Calculated properties

With harmonic transition-state theory on r²SCAN+rVV10//rev-vdW-DF2, we obtain for dissociation of adsorbed SiFI2 into SiFI* and I* on Si-terminated NiSi2(111) (remark: the same calculation in rev-vdW-DF2 missed its lab check on barriers) a log10(k_f/s⁻¹) at 200 °C of 5.0, a log10(k_f/s⁻¹) at 300 °C of 6.4, a log10(k_f/s⁻¹) at 400 °C of 7.3 and a log10 of the site-normalized backward rate constant in s⁻¹ at unit coverages, 300 °C of 6.1.
Calculations on a 6-atom Rh cluster on the bare m-HfO2(-111) surface (lowest in energy among the heaped or upright isomers) with r²SCAN+rVV10 yield a smallest Rh-Rh separation within the cluster of 2.45 Å, a shortest distance to a surface O atom of 2.07 Å, a Σq_Bader over the cluster atoms of 0.13 e, a total Hirshfeld spin moment of the cluster of 3.9 Bohr magnetons and a metal–support adhesion energy of the whole cluster, with the free cluster held in its adsorbed shape (positive if bound) of 7.76 eV.
With one-shot HSE06 on r²SCAN+rVV10 orbitals and geometries, we obtain for an unsupported 5-cation-layer (111) slab cleaved from ferroelectric o-ZrO2 (Pca21) (polar direction [001], 1×2 periodicity, adsorbed F⁻ (positive face) and F substituting for lattice O (negative face), each at 1 per 92 Å² cell) (remark: not checked against measurements; the k-mesh can miss a band edge) a χ (bulk CBM, P⁺ surface) of 2.30 eV and an EA (bulk band edge, negative polar face) of 2.82 eV.
Calculations on atomic N adsorbed on AlN(0001), with NH2 on three in four of the top Al atoms and NH3 on the rest (coverage 1.00 per nm², reacted: N2H2 (with NH2 from the surface, on Al)) with ωB97M-V//r²SCAN+rVV10 (remark: not checked against measurements; the slab has an unscreened polarization field; other products may be lower) yield a reaction energy for chemisorption from the gas, with reaction at the surface (negative = exothermic) of -2.34 eV.
With HSE06, we obtain for an oxygen divacancy in zinc oxide (lowest-energy configuration for each charge state) (remark: the pair may not be bound; its two charges lie on unlike sites or axes; it may have changed its form; not checked against measurements) a Fermi level above E_V at which the stable charge state changes between +2 and 0, with +2% biaxial strain in the (001) plane of 2.167 eV.
With r²SCAN+rVV10, we obtain for the reaction HfCp(NMe2)3 → Hf(C5H5)(NMe2)2* + NMe2* (HfCp(NMe2)3 = (cyclopentadienyl)tris(dimethylamido)hafnium) at a full inhibitor layer of iodoethane (bound by EtI → C2H4* + I* + ½ H2; 2.5 per nm²) on clean ruthenium (0001) surface (surface cell area 1.57 nm²) (remark: not checked against measurements; from a constrained structure, not a true saddle; the inhibitors move aside, over an unknown barrier) a saddle-point energy relative to the isolated reactants of 1.73 eV, an activation energy from the adsorbed state of 2.67 eV and a change in transition-state energy on inhibition, inhibited minus uninhibited, most favourable site on each surface of 4.21 eV.
With B2GP-PLYP-D3(BJ)//ωB97X-D3(BJ), we obtain for gaseous [AlI3]2 (name: aluminium triiodide dimer) a VIE of 9.03 eV.
Calculations on the surface reaction RuCl(CO)(a) → RuCl(a) + CO(a) on Al-terminated RuAl(100) with I preadsorbed at 5.6 atoms nm⁻² (supercell area of 1.07 nm²) with harmonic transition-state theory on optB88-vdW//rev-vdW-DF2 (remark: the same calculation in rev-vdW-DF2 missed its lab check on clean surfaces' barriers; the surface itself rearranges; the barrier may be too high, as the path starts above the reactants' lowest state; the saddle has no imaginary mode on a rigid slab) yield a log10 of the site-normalized backward rate constant in s⁻¹ at unit coverages, 300 °C of 5.3.
Calculations on the band of the bend of CH bonded to two C and Hf (the 6th highest in wavenumber of 6 such; 3 modes per cell) at the reacting site after the step O-H* + O-Hf(C5H5)(NMe2)2* → (O)2Hf(C5H5)(NMe2)* + HNMe2 (earlier: HfCp(NMe2)3 binds at O-H and loses NMe2 as HNMe2) on a-SiO2 surface at a coverage of 4.1 OH/nm² (1.5 nm² surface cell) with r²SCAN+rVV10 (remark: not checked against measurements; one small patch, and a learned potential made the glass; the product may have lower forms) yield an infrared intensity I_⊥ (per cell, field perpendicular to the surface plane) of 82 km/mol.
With r²SCAN ΔSCF on r²SCAN+rVV10 geometries, we obtain for an O atom (bonded to S, and to Si of the surface; one of 2 alike) of intact adsorbed SO2 on bare Si(100), with buckled dimers (p(2×2)) (coverage 0.85 per nm²) (remark: not checked against measurements) an O 1s XPS chemical shift referenced to the O atom bonded to S in the free SO2 molecule of -3.08 eV, an O 1s XPS shift due to initial-state effects, relative to S-bound O in SO2 vapor of -0.25 eV and an O 1s BE shift due to final-state effects, referenced to O bound to S in SO2 vapor of -2.83 eV.
Calculations on wurtzite Al0.67Sc0.33N with Zn on 8.33% of the cation sites and Si on 8.33% of the cation sites (stress-free, one quasi-random Al24Sc16Si4Zn4N48 cell) with r²SCAN+rVV10 yield a mean Z* of Al normal to the c axis of 2.67 e, a mean transverse (Born) effective charge Z*_T of Al for displacement and polarization along c of 2.77 e, a mean Z* of Sc normal to the c axis of 3.02 e, a mean transverse (Born) effective charge Z*_T of Sc for displacement and polarization along c of 3.29 e, a mean Z* of Si normal to the c axis of 3.21 e and a mean transverse (Born) effective charge Z*_T of Si for displacement and polarization along c of 3.43 e.
Calculations on the gas-phase dissociative electron attachment e⁻ + AsOCl → AsCl + O⁻ with CCSD(T)//ωB97X-D3(BJ) (remark: not checked against measurements) yield a 0 K thermochemical limit for the reaction of 3.84 eV.
With PBE0-D3(BJ)//ωB97X-D3(BJ), we obtain for the gas-phase DEA reaction WH2F + e⁻ → WHF + H⁻ (remark: not checked against measurements) a 0 K thermochemical limit for the reaction of 2.36 eV.
With PBEsol, we obtain for Cu migration by the interstitial mechanism in rutile GeO2 [P42/mnm] (path: the lowest for long-range travel along one line, charge +2) (remark: the supercell may bias an open shell's anisotropy; not checked against measurements) a slope of migration energy vs. tensile biaxial strain in the (001) plane of -17 meV/% and a strain sensitivity of the diffusion (migration) barrier, ∂E_m/∂ε, uniaxial stress along [100], tension positive of -4 meV/%.
With r²SCAN+rVV10//rev-vdW-DF2, we obtain for adsorbed Ir(c-C(CHCH3)CHCHCHCH)(CO)2 on Ir(111) (remark: the same calculation in rev-vdW-DF2 missed its lab check) a formation energy relative to Ir(s), CH4(g), H2O(g) and H2(g) of 8.42 eV.
Calculations on a 2-atom Pt cluster on bare β-Si3N4(0001) (most stable structure located, not reacted with the substrate) with HSE06+D3(BJ)//r²SCAN+rVV10 (remark: the same calculation in r2SCAN+rVV10 missed its lab check; the surface is metastable, as it has a lower form) yield an energy per atom to break the cluster up completely into isolated adatoms on the surface of 0.20 eV, a dissociation energy for loss of one atom as an isolated adatom of 0.41 eV and a mean adsorption energy per atom relative to free atoms (positive = exothermic) of 5.49 eV.
With rev-vdW-DF2//r²SCAN+rVV10, we obtain for the reaction MoCl5 → MoCl4* + Cl* at a full inhibitor layer of bis(dimethylamino)dimethylsilane (bound by SiMe2(NMe2)2 + H* → SiC4H12N* + C2H7N; 2.0 per nm²) on amorphous TiO2 with 4.1×10¹⁴ OH/cm² (surface cell area 1.46 nm²) (remark: not checked against measurements; one patch of a glass that a learned potential made; the adsorbed precursor is ionized, so this holds only at about one per cell) an activation energy from the adsorbed state of 0.32 eV.
Calculations on a Ga atom (bonded to 4 O; 2.86 Å from the defect) at an O vacancy holding one H (charge -1; as H on metal; the missing O was bonded to 2 Ga and 1 Zn; nearest metals Ga at 1.2 Å, Ga at 1.8 Å, Zn at 2.5 Å, Ga at 3.3 Å and Ga at 3.3 Å) in amorphous GaZnO_x (Ga/Zn = 5/1) with r2SCAN (remark: not checked against measurements; a learned potential made the glass; metals trap two of the electrons, and in HSE06 such forms are almost never as stable as charge +1; without the cell's charged background, about 0.2 eV higher per unit of positive charge; with the core hole its sign may differ) yield an initial-state chemical shift of the Ga 1s binding energy from its mean in the defect-free film of 0.10 eV and a Ga 1s binding energy shift in the initial-state approximation, relative to the same atom without the defect of 0.02 eV.
With PBE0-D3(BJ)//ωB97X-D3(BJ), we obtain for the gas-phase dissociative ionization e⁻ + ZnCl(StBu) → ZnCl + StBu⁺ (rearranged) + 2 e⁻ (remark: not checked against measurements) a 0 K thermochemical limit for the reaction of 9.62 eV.
With r²SCAN + dilute-defect thermodynamics with r²SCAN vibrations, we obtain for Rh vacancy in RhSi [Pnma] (remark: this method missed its lab check on diffusion in compounds) a log10 of the equilibrium defect concentration per lattice site at 400 °C in the stoichiometric crystal of -15.6, a lg c_d at thermal equilibrium, 400 °C, +0.2 at.% Rh off stoichiometry, c_d per lattice site of -25.4 and a lg c_d at thermal equilibrium, 400 °C, +0.2 at.% Si off stoichiometry, c_d per lattice site of -6.7.
Calculations on the gas-phase dissociative electron attachment e⁻ + TiCl3(NHtBu) → TiCl2(NHtBu)⁻ + Cl with B2GP-PLYP-D3(BJ)//ωB97X-D3(BJ) (remark: not checked against measurements) yield a 0 K thermochemical limit for the reaction of 3.15 eV.
Calculations on a two-atom system of uncharged Ar and W in free space (lowest-energy electronic solution found, vs. two non-interacting atoms) with scalar-relativistic PBE0 (remark: not checked against measurements) yield a pair potential V(r) at r = 0.7 Å of 586.6 eV, a pair potential V(r) at r = 0.8 Å of 357.8 eV and a pair potential V(r) at r = 0.9 Å of 222.4 eV.
With CCSD(T)//ωB97X-D3(BJ), we obtain for gas-phase OsI4 fragmenting into OsI3 and atomic iodine (remark: not checked against measurements) a D_0 of 2.09 eV.
Calculations on Ta on Si's site in zinc-blende SiGe [F-43m] (an ordered alloy, charge +1, atom: Ge with 4 Si at 2.39 to 2.45 Å and 1 Ta at 3.00 Å, 3.0 Å from the defect) with r2SCAN (remark: leaves out electrons in basins with no nucleus) yield a ground-state partial charge on germanium from Bader analysis of -0.40 e and a Δq_Bader(Ge) relative to the pristine bulk of -0.05 e.
Calculations on CH3CH(CH2)CH3 ligand loss from Al(CH3CH(CH2)CH3)Br* to give AlBr* and CH3CH(CH2)CH3* on the Al-terminated (110) surface of Al3Ta with RPBE//rev-vdW-DF2 yield an intrinsic activation energy of the surface step, from the adsorbed reactant of 1.09 eV.
Calculations on indium replacing aluminum in sapphire (alumina) (charge +1, spin 1/2, about C1 symmetry, nucleus: Al with 6 O at 1.85 to 1.97 Å, 3.23 Å from the atom with the most spin) with DD-PBE0 on HSE06 geometries yield an e²qQ/h of ²⁷Al of -2.35 MHz and a spin density integrated over the atom's Voronoi cell of -0.003 electrons.
Calculations on an In atom (bonded to 5 O at 2.14 to 2.24 Å) in amorphous InGaZnO_x (In/Ga/Zn molar ratio 3/1/2) (defect-free, melt-quenched sample 1) with r²SCAN with semicore states (remark: such values missed their lab check, which had only other elements; a learned potential made the glass) yield an indium-115 quadrupolar coupling C_Q of 253 MHz.
Calculations on an O atom (neighbours Zn at 2.02 Å (which has 4 O), Zn at 2.04 Å (4 O), In at 2.12 Å (5 O), Zn at 2.21 Å (5 O); 2.69 Å from the defect) at an O vacancy (charge +2; the missing O was bonded to 2 In and 1 Zn; nearest metals Zn at 2.1 Å, In at 2.2 Å, In at 2.3 Å, In at 3.3 Å and Zn at 3.5 Å) in amorphous InGaZnO_x (In/Ga/Zn molar ratio 2/1/3) with HSE06 on r²SCAN geometries (remark: such values missed their lab check; a learned potential made the glass) yield a NQCC C_Q for ¹⁷O of 1.55 MHz and a quadrupolar asymmetry parameter η_Q of 0.11.
Calculations on the gas-phase ligand exchange SiH2Cl2 + SiH2Cl2 → SiHCl3 + SiH3Cl with ωB97X-D3(BJ) yield a new Si–Cl bond length in the first product of 2.03 Å, a Mayer bond index for the Si-Cl bond formed in the first product of 1.22, a Hirshfeld stockholder charge on the first product's silicon atom of 0.35 e, a Si-H bond length in the second product (bond formed by the reaction) of 1.48 Å, a MBO of the newly formed Si–H bond in product 2 of 0.95 and a partial atomic charge of silicon in the second product (Hirshfeld method) of 0.34 e.
Calculations on an N atom (bonded to 4 Ga at 1.89 to 2.05 Å; 4.7 Å from the defect's centre; 1.2 Å into the GaN from the interface at the N face (000-1) of GaN) at an N vacancy (charge +3; 5.9 Å into the GaN from the interface at the N face (000-1) of GaN) in a stack of SiO2 on the polar faces of GaN with PBEsol ΔSCF on HSE06 geometries (remark: atoms' shifts narrowly missed their lab check; one small model of the interface) yield a final-state contribution to the N 1s core-level shift relative to the same atom without the defect of -0.02 eV.
Calculations on a surface Co atom (bonded to 9 Co, and to F of the adsorbate; 0.1 Å above the adsorbate-free surface's top heavy atom; one of 5 alike) beside the adsorbed product of the step MoF6 → MoF5* + F* on adsorbate-free Co(0001) (θ = 1.19 nm⁻²) with r²SCAN ΔSCF on r²SCAN+rVV10 geometries (remark: its lab check passed, but had no case like this; the product may have lower forms; about the mean of a spin-split line) yield a Co 2p3/2 BE shift from the substrate signal of -0.06 eV, a Co 2p3/2 CLS in the initial-state approximation, relative to the substrate peak of -0.12 eV and a Co 2p3/2 final-state shift vs. the substrate line of 0.06 eV.
Calculations on the SiH⁻ + Cl dissociation channel of electron attachment to an isolated SiHCl molecule with r²SCAN-D4//ωB97X-D3(BJ) (remark: not checked against measurements) yield a 0 K thermochemical limit for the reaction of 2.94 eV.